Computed values

Formula & Space group & System & Functional & Result \\
\hline
Sn3SbAs & R-3m & no spin & r2SCAN+rVV10 & atomic volume 27 Å3/atom \\
Rb$_3$Al$_2$NO$_2$F$_{10}$ & Pmm2 & - & GW (G0W0@r2SCAN) & theoretical bandgap 7.5 eV \\
GaMn$_2$Zn$_2$BiTe$_4$ & R3m & - & r2SCAN+rVV10 & shear modulus 18 GPa; elastic modulus (E) 48 GPa \\
Mo$_2$YN$_3$ & P4/mmm & - & DFT (r2SCAN) & ρ$_{calc}$ 7.30 g/cm^3; energy relative to competing phases 56 meV per atom; cohesive energy (E$_{coh}$) 5.96 eV/atom; total density of states (TDOS) at E$_F$ 0.32 per eV per atom \\